Computed values

SrCuSeF (P4/nmm) | r²SCAN | maximum polar LO phonon wavenumber 381 cm-1
AlPSe3S (P1) | r2SCAN and r2SCAN+rVV10 | maximum polar LO phonon wavenumber 529 cm-1
AcCl3 (actinium trichloride) (P63/m) | r2SCAN and r2SCAN+rVV10 | maximum polar LO phonon wavenumber 234 cm-1
Sr3Bi2Se6 (R-3m) | r2SCAN and r2SCAN+rVV10 | maximum polar LO phonon wavenumber 214 cm-1
Sr4Zn3F14 (P-62m) | r²SCAN (remark: has imaginary modes) | maximum polar LO phonon wavenumber 499 cm-1
SnI2O6F2 (P21) | r2SCAN and r2SCAN+rVV10 | maximum polar LO phonon wavenumber 858 cm-1
Ni2TiO4 (Fd-3m) | PBEsol+U | maximum polar LO phonon wavenumber 778 cm-1
orthorhombic distrontium silicide | r²SCAN | maximum polar LO phonon wavenumber 252 cm-1